Computed values

formula	symmetry	system	theory	remark	result	measured
CaTlTeI	-	Se substituting for I in a sheet, 1 in 9	r²SCAN	doubtful	ionization energy 6.19 eV	-
Co4Ni6CuRu	I4/mmm, tetragonal	-	SevenNet-0 (machine-learned potential)	-	transverse elastic wave velocity in the polycrystal 2.608 km/s; Debye temperature from elastic wave velocities 389.9 K	-
Ta2W4Mo	Cm, monoclinic	neutral Ta(W) defect (site 1 of 4), 28 atoms/cell	r²SCAN	-	average outward movement of the atoms coordinating the defect site 0.019 angstrom; largest displacement of a host atom 0.024 angstrom	-
Mg4Pt3	R-3m	-	PBEsol	-	E_form -0.70 eV per atom	-
titanium nitride (TiN)	-	Sb(Ti) defect, 1 in every 27 substituted	TPSS	-	density of states within about 0.4 eV of the Fermi energy 0.400 states/eV per atom	-
vanadium dioxide (VO2)	Cmcm, orthorhombic	-	HSE06	doubtful: it includes the strain energy of another functional's geometry	E_form -2.57 eV per atom	VO2 (alpha, monoclinic, P21/c): formation enthalpy -717.6 kJ/mol (298 K)
ZnCd3Sn4As6Sb2	P1, triclinic	-	PET-MAD-S 1.6+D3(BJ) (machine-learned potential)	-	cell volume per atom 28.6 Å³ per atom	-
WMo2O6(100)	P42/mnm, tetragonal	thickness t = 4.9 Å	r²SCAN	-	surface energy σ 1.67 J/m^2	-
Mg4SeTe3(11-20)	R3m, rhombohedral	thickness t = 4.5 Å	PBEsol	-	computed bandgap 2.92 eV	-
BaCaLaN2	P2/m, monoclinic	-	vdW-DF-cx	doubtful: it includes the strain energy of another functional's geometry	E_form -1.20 eV per atom	-
ScPdCu(100)	Cmcm, orthorhombic	thickness t = 4.2 Å	r2SCAN+D3(BJ)-ATM	-	surface energy σ 1.72 J/m^2	-
Cs2WOBr3Cl2	Fmm2	-	PET-MAD-S 1.6 (machine-learned potential)	-	cell volume per atom 32.5 Å³ per atom	-
indium phosphide (InP)	P42/mnm, tetragonal	-	r2SCAN+D3(BJ)-ATM	-	E_form -0.29 eV per atom	InP (F-43m): formation enthalpy -88.7 kJ/mol (298 K)
Cr2TeO6	-	thin film exposing the (001) face, around 9 angstroms thick, outermost oxygen swapped out for selenium	rMGGAC	doubtful	magnetic moment per atom 0.03 μB per atom	-
Au12Cu3Zn	P4/mmm	In substituting for Au (site 3 of 5), 8.33% In	r²SCAN	-	density of states within about 0.4 eV of the Fermi energy 0.289 states/eV per atom	-
MgZr2In	I4/mmm, tetragonal	neutral N(i) defect, 32-atom supercell, referenced to the pure elements	r²SCAN	-	formation energy E_f -2.62 eV	-
Mg3Pb5S8	Amm2	Ga substituting for Mg (site 1 of 2), 1 in 6	HSE06	doubtful: it includes the strain energy of another functional's geometry	energy of substitution 2.69 eV	-
FeCo2Ga(110)	Fm-3m, cubic	thickness t = 4.0 Å	HSE06	doubtful: it includes the strain energy of another functional's geometry	surface energy σ 1.87 J/m^2	-
InGaSe2	P4/mmm, tetragonal	-	PBEsol	-	cell volume per atom 22.4 Å³ per atom	-
Mg3Au2Ag2(0001)	R-3m, rhombohedral	thickness t = 13.4 Å	r²SCAN	doubtful	work function Φ 3.78 eV	-
Pd7In(100)	I4/mmm, tetragonal	thickness t = 7.8 Å	r²SCAN	-	density of states within about 0.2 eV of the Fermi energy 1.209 states/eV per atom	-
TaMoO4(100)	Cmmm, orthorhombic	thickness t = 6.9 Å	PBEsol	-	work function Φ 4.51 eV	-
CuPtSb	Cmce	(110) surface, 9.8 Å film	HSE12s	-	computed bandgap 0.00 eV	-
Ta3Nb2TiC6	P-1, triclinic	neutral V(C) defect (next to 3 Nb and 3 Ta), 24 atoms/cell	HSE06	-	density of states within about 0.4 eV of the Fermi energy 0.267 states/eV per atom	-